Relaxed structures from a DFT study of these cases:
- bis(ethylcyclopentadienyl)ruthenium adsorbed on a full inhibitor layer of trimethoxy(propyl)silane (bound by Si(nPr)(OMe)3 → SiC6H15O3* + ½ H2; 1.4 per nm²) on bare Co(0001)
- the reaction Ru(EtCp)2 → C14H17Ru* + H* (by C-H scission; Ru(EtCp)2 = bis(ethylcyclopentadienyl)ruthenium) at a full inhibitor layer of trimethoxy(propyl)silane (bound by Si(nPr)(OMe)3 → SiC6H15O3* + ½ H2; 1.4 per nm²) on bare Co(0001)
- the reaction Ru(EtCp)2 → Ru(EtCp)* + EtCp* (Ru(EtCp)2 = bis(ethylcyclopentadienyl)ruthenium) at a full inhibitor layer of trimethoxy(propyl)silane (bound by Si(nPr)(OMe)3 → SiC6H15O3* + ½ H2; 1.4 per nm²) on bare Co(0001)
- bis(ethylcyclopentadienyl)ruthenium adsorbed on a full inhibitor layer of trimethoxy(propyl)silane (bound by Si(nPr)(OMe)3 → SiC6H15O3* + ½ H2; 1.4 per nm²), less one molecule per cell, on bare Co(0001)
- the reaction Ru(EtCp)2 → C14H17Ru* + H* (by C-H scission; Ru(EtCp)2 = bis(ethylcyclopentadienyl)ruthenium) at a full inhibitor layer of trimethoxy(propyl)silane (bound by Si(nPr)(OMe)3 → SiC6H15O3* + ½ H2; 1.4 per nm²), less one molecule per cell, on bare Co(0001)
- the reaction Ru(EtCp)2 → Ru(EtCp)* + EtCp* (Ru(EtCp)2 = bis(ethylcyclopentadienyl)ruthenium) at a full inhibitor layer of trimethoxy(propyl)silane (bound by Si(nPr)(OMe)3 → SiC6H15O3* + ½ H2; 1.4 per nm²), less one molecule per cell, on bare Co(0001)

They can include metastable forms and reference structures, such as a clean host or a free molecule. Learned potentials proposed many of the starting structures, and made any amorphous part.

A slab (C26Co112H48O6RuSi2, net moment 200.2 μB), relaxed in r2SCAN+rVV10 with the first 56 atoms held:
195
Lattice="13.0347 0 0 -6.5174 11.2884 0 0 0 27.5" pbc="T T F"
Co 3.724 0.537 6
Co 10.242 0.537 6
Co -0.466 1.344 6
Co 6.052 1.344 6
Co 1.862 2.15 6
Co 8.38 2.15 6
Co 4.19 2.957 6
Co 10.707 2.957 6
Co 0 3.763 6
Co 6.517 3.763 6
Co 2.328 4.569 6
Co 8.845 4.569 6
Co -1.862 5.375 6
Co 4.655 5.375 6
Co 0.465 6.182 6
Co 6.983 6.182 6
Co -3.724 6.988 6
Co 2.793 6.988 6
Co -1.397 7.794 6
Co 5.121 7.794 6
Co 0.931 8.601 6
Co 7.448 8.601 6
Co -3.259 9.407 6
Co 3.259 9.407 6
Co -0.931 10.213 6
Co 5.586 10.213 6
Co -5.121 11.02 6
Co 1.397 11.02 6
Co 5.121 0.269 8.001
Co 11.638 0.269 8.001
Co 0.931 1.075 8.001
Co 7.448 1.075 8.001
Co 3.259 1.881 8.001
Co 9.776 1.881 8.001
Co -0.931 2.688 8.001
Co 5.586 2.688 8.001
Co 1.397 3.494 8.001
Co 7.914 3.494 8.001
Co 3.724 4.3 8.001
Co 10.242 4.3 8.001
Co -0.465 5.107 8.001
Co 6.052 5.107 8.001
Co 1.862 5.913 8.001
Co 8.38 5.913 8.001
Co -2.328 6.719 8.001
Co 4.19 6.719 8.001
Co 0 7.526 8.001
Co 6.517 7.526 8.001
Co -4.19 8.332 8.001
Co 2.328 8.332 8.001
Co -1.862 9.138 8.001
Co 4.655 9.138 8.001
Co 0.466 9.945 8.001
Co 6.983 9.945 8.001
Co -3.724 10.751 8.001
Co 2.793 10.751 8.001
Co 6.047 1.35 10.05
Co -0.458 1.355 10.03
Co 6.536 3.774 10.005
Co 0.496 6.17 10.044
Co 7.016 6.184 10.037
Co -1.394 7.782 10.035
Co 5.106 7.779 10.043
Co 3.258 9.402 10.036
Co -0.925 10.21 10.011
Co 5.613 10.222 10.048
Co 1.398 11.027 10.028
Co 3.731 0.538 10.081
Co 10.254 0.57 10.051
Co 8.396 2.145 10.055
Co 1.867 2.167 10.05
Co 4.19 2.957 10.053
Co 10.685 2.986 10.105
Co 0.018 3.761 10.053
Co 2.331 4.58 10.097
Co 8.875 4.59 10.096
Co -1.877 5.373 10.086
Co 4.648 5.39 10.075
Co -3.721 7.016 10.067
Co 2.796 6.989 10.136
Co 0.947 8.595 10.051
Co 7.429 8.634 10.054
Co -3.263 9.436 10.064
Co -5.092 11.012 10.121
Co 11.662 0.265 11.936
Co 7.935 3.486 11.921
Co -0.483 5.107 11.926
Co 6.08 5.094 11.924
Co 0.007 7.513 11.932
Co 6.507 7.502 11.906
Co -4.221 8.371 11.944
Co -1.831 9.136 11.91
Co 4.671 9.161 11.921
Co 0.464 9.95 11.928
Co 2.798 10.758 11.902
Co 5.146 0.21 12.009
Co 0.926 1.079 11.953
Co 7.419 1.065 11.962
Co 3.235 1.834 12.032
Co -0.959 2.705 11.956
Co 5.608 2.743 11.959
Co 3.726 4.25 12.016
Co 8.386 5.933 12.046
Co 2.325 8.387 12.043
Co 9.758 1.852 12.078
Co 1.39 3.458 12.085
Co -2.329 6.735 12.064
Co 4.239 6.722 12.079
Co 6.985 9.967 12.138
Co 1.817 5.95 12.196
Co -3.688 10.759 12.228
Co 10.249 4.303 12.376
C 2.249 4.612 13.499
C -3.226 5.75 13.549
H 0.698 3.038 13.698
H -4.486 8.168 13.746
C -4.66 9.271 13.828
Ru 4.781 1.617 13.906
H 3.259 4.462 13.946
H 8.727 5.779 13.895
O 9.731 1.696 14.193
Si 2.366 6.814 14.167
H -1.908 7.357 14.153
C 1.229 3.867 14.315
O 4.036 6.603 14.276
O 2.297 8.513 14.341
H 0.876 10.006 14.262
H 7.591 0.972 14.425
Si 10.164 3.328 14.377
H 6.89 3.578 14.38
H -2.548 9.796 14.369
C -3.59 10.09 14.361
H 11.275 0.345 14.509
H 6.231 9.149 14.477
C 7.154 9.709 14.48
H 0.393 4.52 14.553
C -2.388 6.463 14.619
H 3.109 11.001 14.677
C 10.268 0.576 14.877
C 6.723 1.398 14.904
C 6.345 2.783 14.861
H -1.529 5.838 14.879
C 1.163 9.163 14.904
H 5.933 6.882 14.971
H 0.302 8.49 14.988
H 2.593 2.505 15.22
O -1.49 3.212 15.304
C 4.904 7.028 15.309
C -4.17 10.963 15.3
C -5.541 10.731 15.398
C 1.78 3.163 15.531
O 9.025 3.886 15.463
H 4.746 8.082 15.548
O 1.657 6.333 15.592
C 5.231 2.949 15.732
H -3.902 7.65 15.652
C 5.818 0.733 15.777
H 2.885 0.397 15.883
H 4.721 3.883 15.925
C -3.13 6.912 15.875
H 1.42 9.549 15.896
H 10.31 0.771 15.951
H -0.439 0.943 16.002
H 1.019 2.563 16.025
H -0.692 10.97 16.031
H 2.169 3.903 16.236
H 4.737 6.429 16.212
C 4.93 1.7 16.335
C 0.104 0.091 16.426
H -0.309 4.48 16.428
H 9.426 6.057 16.353
H 4.922 10.024 16.355
H 8.492 2.148 16.489
C -1.222 3.885 16.52
H -2.434 7.371 16.581
C 8.701 3.206 16.664
H -2.035 4.556 16.804
H 2.561 7.749 16.844
C 1.866 6.904 16.868
H 7.798 3.66 17.079
C 5.637 10.416 17.082
H 0.76 0.513 17.196
H -1.074 3.149 17.318
H 0.913 7.253 17.277
H 3.084 1.973 17.398
H 9.503 3.285 17.405
C 4.06 1.5 17.535
H 2.272 6.142 17.542
H 6.163 9.564 17.519
H 3.883 0.434 17.692
H 5.066 10.909 17.872
H 4.883 3.167 18.666
C 4.733 2.092 18.78
H 5.71 1.635 18.946
H 4.119 1.924 19.667

A slab (C26Co112H48O6RuSi2, net moment 201.3 μB), relaxed in r2SCAN+rVV10 with the first 56 atoms held:
195
Lattice="13.0347 0 0 -6.5174 11.2884 0 0 0 27.5" pbc="T T F"
Co 3.724 0.537 6
Co 10.242 0.537 6
Co -0.466 1.344 6
Co 6.052 1.344 6
Co 1.862 2.15 6
Co 8.38 2.15 6
Co 4.19 2.957 6
Co 10.707 2.957 6
Co 0 3.763 6
Co 6.517 3.763 6
Co 2.328 4.569 6
Co 8.845 4.569 6
Co -1.862 5.375 6
Co 4.655 5.375 6
Co 0.465 6.182 6
Co 6.983 6.182 6
Co -3.724 6.988 6
Co 2.793 6.988 6
Co -1.397 7.794 6
Co 5.121 7.794 6
Co 0.931 8.601 6
Co 7.448 8.601 6
Co -3.259 9.407 6
Co 3.259 9.407 6
Co -0.931 10.213 6
Co 5.586 10.213 6
Co -5.121 11.02 6
Co 1.397 11.02 6
Co 5.121 0.269 8.001
Co 11.638 0.269 8.001
Co 0.931 1.075 8.001
Co 7.448 1.075 8.001
Co 3.259 1.881 8.001
Co 9.776 1.881 8.001
Co -0.931 2.688 8.001
Co 5.586 2.688 8.001
Co 1.397 3.494 8.001
Co 7.914 3.494 8.001
Co 3.724 4.3 8.001
Co 10.242 4.3 8.001
Co -0.465 5.107 8.001
Co 6.052 5.107 8.001
Co 1.862 5.913 8.001
Co 8.38 5.913 8.001
Co -2.328 6.719 8.001
Co 4.19 6.719 8.001
Co 0 7.526 8.001
Co 6.517 7.526 8.001
Co -4.19 8.332 8.001
Co 2.328 8.332 8.001
Co -1.862 9.138 8.001
Co 4.655 9.138 8.001
Co 0.466 9.945 8.001
Co 6.983 9.945 8.001
Co -3.724 10.751 8.001
Co 2.793 10.751 8.001
Co -0.469 1.347 10.033
Co 6.047 1.356 10.047
Co 0.016 3.764 10.047
Co 6.537 3.778 10.017
Co 0.492 6.178 10.035
Co -1.384 7.788 10.029
Co 5.135 7.792 10.047
Co 3.255 9.408 10.046
Co -0.921 10.197 10.002
Co 1.392 11.036 10.039
Co 3.717 0.549 10.068
Co 10.238 0.563 10.06
Co 8.394 2.145 10.089
Co 1.856 2.169 10.061
Co 4.189 2.959 10.083
Co 10.683 2.965 10.099
Co 2.346 4.57 10.101
Co 8.873 4.583 10.083
Co -1.873 5.358 10.059
Co 4.647 5.365 10.069
Co 6.994 6.195 10.056
Co -3.725 7.023 10.057
Co 2.796 7.003 10.096
Co 0.967 8.605 10.065
Co 7.465 8.626 10.112
Co -3.26 9.439 10.079
Co 5.616 10.218 10.068
Co -5.108 11.009 10.108
Co 5.119 0.188 11.945
Co -0.963 2.702 11.938
Co 7.906 3.5 11.943
Co -0.469 5.111 11.915
Co -2.294 6.726 11.943
Co 0.012 7.513 11.924
Co -1.847 9.13 11.947
Co 4.608 9.161 11.93
Co 0.459 9.942 11.927
Co 2.771 10.762 11.944
Co 11.602 0.298 11.95
Co 0.917 1.088 11.953
Co 7.405 1.068 11.995
Co 3.224 1.872 12.03
Co 5.616 2.76 11.987
Co 6.061 5.119 11.955
Co 1.878 5.881 12.049
Co 8.394 5.908 11.976
Co 4.222 6.724 11.96
Co 6.495 7.538 12.014
Co -4.168 8.317 12.049
Co 9.753 1.912 12.137
Co 1.37 3.49 12.055
Co 3.741 4.288 12.123
Co 2.318 8.313 12.108
Co -3.74 10.752 12.146
Co 10.239 4.365 12.194
Co 6.896 9.973 12.178
Ru 4.782 1.525 13.846
H 0.711 3.314 13.785
C 2.305 4.918 13.865
H 3.304 4.426 14.031
H -2.149 7.03 13.999
C -4.62 8.173 14.007
C 7.018 8.561 14.008
C -3.833 9.392 13.987
C 9.96 5.036 14.14
C -4.778 10.514 14.076
H 8.916 5.391 14.243
O 1.929 7.892 14.245
C 6.92 9.981 14.201
H 6.197 7.891 14.265
H 7.481 0.656 14.397
H 8.753 7.242 14.427
H -2.824 9.445 14.377
H 2.005 0.199 14.471
O 9.63 2.144 14.479
C 1.242 4.006 14.506
H -1.078 5.77 14.527
H 1.216 9.774 14.537
C -2.104 6.127 14.646
H 9.58 0.116 14.72
H 12.278 0.402 14.723
H 4.879 10.167 14.73
H 5.565 5.315 14.834
Si 2.593 6.474 14.811
C 6.603 0.958 14.945
H 0.407 4.604 14.873
O 4.187 6.857 14.982
C 5.835 10.631 14.994
H 6.86 3.169 15.104
C 1.604 8.955 15.144
H 2.575 2.482 15.177
Si 10.037 3.569 15.233
C 9.667 1.003 15.348
C 6.269 2.294 15.318
H -0.983 10.312 15.287
C 5.564 0.097 15.404
C 1.761 3.085 15.589
C 5.099 5.956 15.594
H 2.494 9.296 15.682
O -1.499 3.303 15.847
H 10.614 0.975 15.884
H 0.97 2.411 15.926
H 0.843 8.626 15.855
C 5.029 2.243 16.013
C 4.59 0.887 16.083
H 8.847 1.045 16.067
H 5.875 6.541 16.094
C -2.283 6.619 16.086
H 7.924 5.358 16.188
H -3.267 7.062 16.25
H 4.607 5.324 16.341
O 1.962 6.241 16.316
H -1.533 7.381 16.32
H 4.496 3.086 16.424
H 2.133 3.652 16.448
H -3.458 10.737 16.433
O 9.04 3.637 16.544
C 6.097 10.477 16.497
H -2.159 5.808 16.806
H 6.178 9.42 16.763
H -6.004 10.967 16.781
C 3.468 0.345 16.907
H 2.658 1.074 16.966
C 8.147 4.634 16.979
H 5.291 10.912 17.093
C -1.101 3.444 17.198
H -0.317 4.204 17.272
H 7.212 4.161 17.293
H 3.309 7.439 17.373
C 2.394 6.855 17.516
H -0.695 2.492 17.556
H -1.942 3.723 17.838
H 8.567 5.178 17.831
H 1.613 7.518 17.899
H 2.587 6.081 18.264
H -1.773 10.541 18.287
C -2.57 11.286 18.321
H 4.34 0.882 18.826
H -3.389 10.883 18.92

A slab (C12Co112H30O6Si2, net moment 200.3 μB), relaxed in r2SCAN+rVV10 with the first 56 atoms held:
162
Lattice="13.0347 0 0 -6.5174 11.2884 0 0 0 25" pbc="T T F"
Co 3.724 0.537 6
Co 10.242 0.537 6
Co -0.466 1.344 6
Co 6.052 1.344 6
Co 1.862 2.15 6
Co 8.38 2.15 6
Co 4.19 2.957 6
Co 10.707 2.957 6
Co 0 3.763 6
Co 6.517 3.763 6
Co 2.328 4.569 6
Co 8.845 4.569 6
Co -1.862 5.375 6
Co 4.655 5.375 6
Co 0.465 6.182 6
Co 6.983 6.182 6
Co -3.724 6.988 6
Co 2.793 6.988 6
Co -1.397 7.794 6
Co 5.121 7.794 6
Co 0.931 8.601 6
Co 7.448 8.601 6
Co -3.259 9.407 6
Co 3.259 9.407 6
Co -0.931 10.213 6
Co 5.586 10.213 6
Co -5.121 11.02 6
Co 1.397 11.02 6
Co 5.121 0.269 8.001
Co 11.638 0.269 8.001
Co 0.931 1.075 8.001
Co 7.448 1.075 8.001
Co 3.259 1.881 8.001
Co 9.776 1.881 8.001
Co -0.931 2.688 8.001
Co 5.586 2.688 8.001
Co 1.397 3.494 8.001
Co 7.914 3.494 8.001
Co 3.724 4.3 8.001
Co 10.242 4.3 8.001
Co -0.465 5.107 8.001
Co 6.052 5.107 8.001
Co 1.862 5.913 8.001
Co 8.38 5.913 8.001
Co -2.328 6.719 8.001
Co 4.19 6.719 8.001
Co 0 7.526 8.001
Co 6.517 7.526 8.001
Co -4.19 8.332 8.001
Co 2.328 8.332 8.001
Co -1.862 9.138 8.001
Co 4.655 9.138 8.001
Co 0.466 9.945 8.001
Co 6.983 9.945 8.001
Co -3.724 10.751 8.001
Co 2.793 10.751 8.001
Co -0.463 1.346 10.039
Co 6.523 3.763 10.035
Co 0.491 6.188 10.043
Co -1.399 7.794 10.042
Co 7.455 8.619 10.046
Co -0.931 10.219 10.044
Co 5.591 10.218 10.047
Co 1.4 11.025 10.041
Co 3.726 0.547 10.05
Co 10.243 0.562 10.072
Co 6.053 1.348 10.051
Co 8.405 2.146 10.069
Co 1.865 2.182 10.088
Co 4.193 2.97 10.062
Co 10.7 2.965 10.088
Co 0.026 3.768 10.074
Co 2.336 4.58 10.084
Co 8.866 4.58 10.091
Co -1.862 5.377 10.064
Co 4.652 5.393 10.076
Co 7.008 6.181 10.058
Co -3.729 6.991 10.083
Co 2.812 7.006 10.128
Co 5.125 7.79 10.067
Co 0.961 8.609 10.066
Co -3.255 9.418 10.053
Co 3.259 9.403 10.069
Co -5.115 11.032 10.059
Co 7.883 3.461 11.94
Co -0.484 5.118 11.944
Co 6.071 5.089 11.947
Co -0.013 7.523 11.921
Co 6.568 7.525 11.948
Co 5.117 0.271 11.985
Co 11.647 0.272 11.961
Co 0.931 1.069 11.969
Co 7.427 1.06 11.959
Co 3.272 1.85 11.972
Co -0.937 2.692 11.951
Co 5.582 2.685 11.978
Co 3.741 4.279 12.017
Co 1.862 5.893 12.036
Co -2.328 6.756 11.993
Co -4.197 8.363 11.974
Co -1.867 9.16 11.965
Co 4.663 9.163 11.965
Co 6.983 9.949 11.986
Co 0.446 9.965 11.953
Co 2.79 10.746 11.954
Co -3.728 10.756 11.988
Co 9.775 1.9 12.1
Co 1.389 3.495 12.133
Co 10.249 4.349 12.092
Co 8.396 5.889 12.073
Co 4.26 6.743 12.063
Co 2.291 8.33 12.107
C 2.388 4.791 13.76
H 0.846 3.141 13.875
H 3.438 4.383 13.89
C 9.619 5.029 13.945
H -2.467 7.046 13.917
H 8.531 5.273 14.055
O 9.611 2.075 14.215
O 4.306 6.842 14.264
O 1.979 7.895 14.298
H -0.105 7.801 14.398
C 1.458 3.838 14.531
H 9.048 0.128 14.552
H 5.56 5.217 14.621
C -2.612 6.178 14.606
Si 2.727 6.431 14.575
H 6.293 6.832 14.74
H -1.598 5.833 14.833
H 0.64 9.357 14.807
H 10.76 0.487 14.899
C 0.741 8.276 14.911
C 9.737 0.86 14.981
H 2.964 2.363 14.986
Si 9.876 3.525 14.996
H 0.668 4.411 15.023
C 5.4 6.246 14.965
H 7.095 3.244 15.289
C 2.192 2.935 15.51
O -1.65 3.42 15.609
H 8.783 7.203 15.567
C -3.284 6.773 15.841
H 9.479 1.051 16.025
H 1.507 2.22 15.971
H 5.207 6.252 16.04
H 0.734 7.992 15.965
C 7.497 3.659 16.223
O 2.546 6.157 16.186
H 2.666 3.531 16.293
O 8.902 3.487 16.325
H 7.243 4.722 16.273
H -2.676 7.572 16.273
H -3.452 6.013 16.608
H 3.186 8.073 16.747
H -0.908 4.935 16.821
C -1.227 3.888 16.88
H 7.023 3.146 17.061
H -0.374 3.286 17.197
C 2.865 7.121 17.182
H -2.025 3.803 17.62
H 3.668 6.735 17.814
H 1.988 7.299 17.809

A slab (C12Co112H30O6Si2, net moment 199.8 μB), relaxed in r2SCAN+rVV10 with the first 56 atoms held:
162
Lattice="13.0347 0 0 -6.5174 11.2884 0 0 0 25" pbc="T T F"
Co 3.724 0.537 6
Co 10.242 0.537 6
Co -0.466 1.344 6
Co 6.052 1.344 6
Co 1.862 2.15 6
Co 8.38 2.15 6
Co 4.19 2.957 6
Co 10.707 2.957 6
Co 0 3.763 6
Co 6.517 3.763 6
Co 2.328 4.569 6
Co 8.845 4.569 6
Co -1.862 5.375 6
Co 4.655 5.375 6
Co 0.465 6.182 6
Co 6.983 6.182 6
Co -3.724 6.988 6
Co 2.793 6.988 6
Co -1.397 7.794 6
Co 5.121 7.794 6
Co 0.931 8.601 6
Co 7.448 8.601 6
Co -3.259 9.407 6
Co 3.259 9.407 6
Co -0.931 10.213 6
Co 5.586 10.213 6
Co -5.121 11.02 6
Co 1.397 11.02 6
Co 5.121 0.269 8.001
Co 11.638 0.269 8.001
Co 0.931 1.075 8.001
Co 7.448 1.075 8.001
Co 3.259 1.881 8.001
Co 9.776 1.881 8.001
Co -0.931 2.688 8.001
Co 5.586 2.688 8.001
Co 1.397 3.494 8.001
Co 7.914 3.494 8.001
Co 3.724 4.3 8.001
Co 10.242 4.3 8.001
Co -0.465 5.107 8.001
Co 6.052 5.107 8.001
Co 1.862 5.913 8.001
Co 8.38 5.913 8.001
Co -2.328 6.719 8.001
Co 4.19 6.719 8.001
Co 0 7.526 8.001
Co 6.517 7.526 8.001
Co -4.19 8.332 8.001
Co 2.328 8.332 8.001
Co -1.862 9.138 8.001
Co 4.655 9.138 8.001
Co 0.466 9.945 8.001
Co 6.983 9.945 8.001
Co -3.724 10.751 8.001
Co 2.793 10.751 8.001
Co 3.725 0.539 10.047
Co 10.261 0.543 10.029
Co 1.866 2.158 10.046
Co 4.182 2.972 10.044
Co 6.535 3.763 10.04
Co -1.386 7.789 10.044
Co -0.936 10.211 10.039
Co 1.405 11.034 10.046
Co 6.067 1.336 10.058
Co -0.458 1.351 10.055
Co 8.382 2.15 10.079
Co 10.715 2.983 10.062
Co 0.001 3.771 10.063
Co 2.328 4.6 10.09
Co 8.88 4.559 10.108
Co -1.858 5.37 10.098
Co 4.658 5.382 10.065
Co 0.482 6.172 10.097
Co 7.005 6.184 10.051
Co -3.719 6.988 10.052
Co 2.79 7.006 10.14
Co 5.12 7.786 10.059
Co 0.956 8.601 10.066
Co 7.454 8.606 10.052
Co -3.257 9.408 10.06
Co 3.263 9.394 10.065
Co 5.596 10.215 10.05
Co -5.116 11.023 10.059
Co 9.831 1.866 11.936
Co 5.558 2.674 11.928
Co 6.085 5.1 11.938
Co 0.44 9.998 11.933
Co 2.811 10.769 11.938
Co 5.11 0.281 11.97
Co 11.649 0.257 11.97
Co 0.94 1.072 11.981
Co 3.247 1.858 11.962
Co -0.905 2.675 11.979
Co 1.374 3.484 11.958
Co 7.871 3.488 12.02
Co 3.727 4.27 12.003
Co 8.378 5.906 11.989
Co 4.217 6.706 12.036
Co -2.324 6.751 12.004
Co 0.012 7.53 11.954
Co 6.526 7.534 11.965
Co -4.186 8.342 11.977
Co -1.861 9.149 11.969
Co 4.67 9.14 11.968
Co 6.993 9.943 11.983
Co -3.726 10.747 11.988
Co 7.459 1.081 12.054
Co -0.442 5.131 12.084
Co 2.285 8.408 12.099
Co 1.944 5.913 12.169
Co 10.26 4.218 12.279
C -1.882 5.464 13.449
H -2.668 6.314 13.623
H 4.342 6.374 13.796
O 8.067 2.344 13.945
H 3.8 3.796 13.904
C 3.269 5.972 13.879
Si 9.342 3.508 14.191
O 1.89 8.42 14.246
H 0.462 9.881 14.495
C 3.464 4.612 14.593
H -0.063 5.252 14.601
H 4.533 9.415 14.643
H 6.459 1.305 14.708
H -1.061 1.896 14.744
H 10.56 0.832 14.784
C -1.133 5.445 14.776
C 1.41 9.574 14.949
H 2.131 10.391 14.859
C 7.159 2.074 15.035
H 2.495 4.263 14.961
O 8.61 4.731 15.032
H -0.881 7.587 14.988
H 5.682 8.121 15.03
Si 2.676 7.224 15.093
C 11.057 1.664 15.301
H 6.613 2.982 15.288
H 5.469 4.969 15.331
O 10.213 2.792 15.405
H -1.478 4.597 15.376
C 4.89 8.752 15.445
C -1.309 6.748 15.546
C 4.493 4.654 15.719
H -2.372 6.958 15.694
H 7.733 1.726 15.898
O 3.836 7.965 15.982
H 1.246 9.334 16.002
H 4.606 3.67 16.179
O 1.694 6.551 16.196
H 5.305 9.365 16.247
H 11.324 1.348 16.313
C 8.585 4.909 16.438
H 4.204 5.36 16.5
H -0.824 6.699 16.52
H 8.133 5.881 16.642
H 7.989 4.133 16.93
H 9.593 4.883 16.86
C 1.708 6.716 17.604
H 0.973 7.468 17.903
H 2.693 7.024 17.96
H 1.437 5.763 18.063

A slab (C26Co112H48O6RuSi2, net moment 199.5 μB), relaxed in r2SCAN+rVV10 with the first 56 atoms held:
195
Lattice="13.0347 0 0 -6.5174 11.2884 0 0 0 27.5" pbc="T T F"
Co 3.724 0.537 6
Co 10.242 0.537 6
Co -0.466 1.344 6
Co 6.052 1.344 6
Co 1.862 2.15 6
Co 8.38 2.15 6
Co 4.19 2.957 6
Co 10.707 2.957 6
Co 0 3.763 6
Co 6.517 3.763 6
Co 2.328 4.569 6
Co 8.845 4.569 6
Co -1.862 5.375 6
Co 4.655 5.375 6
Co 0.465 6.182 6
Co 6.983 6.182 6
Co -3.724 6.988 6
Co 2.793 6.988 6
Co -1.397 7.794 6
Co 5.121 7.794 6
Co 0.931 8.601 6
Co 7.448 8.601 6
Co -3.259 9.407 6
Co 3.259 9.407 6
Co -0.931 10.213 6
Co 5.586 10.213 6
Co -5.121 11.02 6
Co 1.397 11.02 6
Co 5.121 0.269 8.001
Co 11.638 0.269 8.001
Co 0.931 1.075 8.001
Co 7.448 1.075 8.001
Co 3.259 1.881 8.001
Co 9.776 1.881 8.001
Co -0.931 2.688 8.001
Co 5.586 2.688 8.001
Co 1.397 3.494 8.001
Co 7.914 3.494 8.001
Co 3.724 4.3 8.001
Co 10.242 4.3 8.001
Co -0.465 5.107 8.001
Co 6.052 5.107 8.001
Co 1.862 5.913 8.001
Co 8.38 5.913 8.001
Co -2.328 6.719 8.001
Co 4.19 6.719 8.001
Co 0 7.526 8.001
Co 6.517 7.526 8.001
Co -4.19 8.332 8.001
Co 2.328 8.332 8.001
Co -1.862 9.138 8.001
Co 4.655 9.138 8.001
Co 0.466 9.945 8.001
Co 6.983 9.945 8.001
Co -3.724 10.751 8.001
Co 2.793 10.751 8.001
Co 10.255 0.554 10.029
Co -0.456 1.352 10.034
Co 4.193 2.97 10.045
Co 6.521 3.764 10.02
Co 0.496 6.177 10.047
Co -1.388 7.786 10.015
Co 3.259 9.395 10.047
Co -0.934 10.214 10.021
Co 5.606 10.213 10.036
Co 3.716 0.531 10.06
Co 6.059 1.343 10.06
Co 8.38 2.144 10.082
Co 1.873 2.178 10.063
Co 10.696 2.978 10.074
Co 0.021 3.756 10.052
Co 2.326 4.586 10.093
Co 8.883 4.573 10.083
Co -1.868 5.358 10.072
Co 4.653 5.395 10.069
Co 7.016 6.183 10.054
Co -3.717 7.012 10.062
Co 2.798 6.995 10.142
Co 5.135 7.775 10.071
Co 0.953 8.608 10.053
Co 7.448 8.621 10.091
Co -3.269 9.425 10.079
Co -5.11 11.027 10.089
Co 1.391 11.044 10.057
Co 11.653 0.275 11.931
Co 7.877 3.541 11.926
Co -0.476 5.098 11.928
Co 6.066 5.091 11.935
Co -0.017 7.519 11.917
Co -1.836 9.134 11.919
Co 4.68 9.162 11.932
Co 0.441 9.976 11.931
Co 2.812 10.747 11.904
Co 5.122 0.274 11.958
Co 0.911 1.118 11.961
Co 3.296 1.839 11.974
Co 9.778 1.846 12.02
Co -0.97 2.697 11.958
Co 5.578 2.682 11.955
Co 3.73 4.269 11.989
Co 8.428 5.917 12.001
Co -2.336 6.687 12.003
Co 6.572 7.501 11.99
Co -4.153 8.342 12.03
Co 7.454 1.093 12.103
Co 1.385 3.49 12.091
Co 4.237 6.743 12.065
Co 2.297 8.387 12.071
Co 6.983 10.009 12.057
Co 1.817 5.948 12.206
Co -3.785 10.71 12.163
Co 10.224 4.263 12.339
H 2.324 0.899 12.978
C 2.317 4.614 13.52
C -2.917 5.696 13.626
H 6.544 8.037 13.689
C -4.633 9.462 13.736
H 0.816 3.019 13.817
O 8.745 1.633 13.919
H 3.382 4.462 13.855
C 7.624 8.196 13.981
H 9.121 5.863 14.073
Si 9.502 3.21 14.183
Si 2.449 6.747 14.196
H 2.417 10.89 14.211
H -0.87 6.039 14.287
O 4.135 6.822 14.293
O 2.126 8.427 14.302
H 0.54 9.751 14.33
C 1.437 3.766 14.422
H 5.76 5.584 14.548
H -1.874 10.383 14.495
C -1.892 6.262 14.62
H -1.984 7.357 14.566
H 3.431 0.297 14.811
C 8.942 0.522 14.803
H 12.334 0.804 14.92
H 0.662 4.375 14.89
H 0.126 8.11 14.853
C 0.903 8.879 14.885
C -3.789 9.588 14.929
H 4.375 9.798 14.894
H 3.062 2.458 14.973
H 6.569 2.754 15.017
O 8.268 3.956 15.028
C 4.945 6.014 15.141
C -2.726 10.615 15.157
H 9.897 0.608 15.307
O 10.674 2.822 15.293
C 8.017 7.638 15.253
H 8.12 0.485 15.524
C 2.219 2.967 15.45
H 4.368 5.2 15.59
Ru 7.178 9.593 15.606
C 12.36 0.029 15.675
C 7.236 3.272 15.717
O 1.916 6.241 15.688
H 7.639 6.724 15.685
C 5.069 10.111 15.663
C -4.006 8.47 15.793
H 1.592 2.21 15.922
H 5.369 6.638 15.933
H 1.081 9.171 15.925
C -2.023 5.849 16.087
H 2.605 3.636 16.223
H -1.568 4.877 16.248
H 6.657 4.012 16.275
H 7.631 2.542 16.434
H -3.068 5.795 16.399
C -2.237 10.718 16.594
H 5.004 0.242 16.689
C 10.507 2.69 16.695
H -1.507 6.573 16.724
H 2.795 7.839 16.714
H -3.486 8.294 16.723
C 5.395 9.372 16.837
C 0.132 0.015 16.852
C 2.257 6.902 16.892
H -1.747 9.799 16.924
H 10.181 1.681 16.965
H 9.785 3.413 17.083
H 4.98 8.415 17.113
H 0.825 0.78 17.166
H -1.562 2.867 17.174
H -3.068 10.92 17.276
H 2.891 6.248 17.502
H 1.348 7.124 17.457
C 6.388 10.093 17.575
H 7.544 7.692 18.338
C 6.984 9.707 18.893
H -5.036 10.113 18.948
C 7.009 8.204 19.141
H 5.998 7.793 19.184
H 6.416 10.197 19.694
H 7.499 7.97 20.087
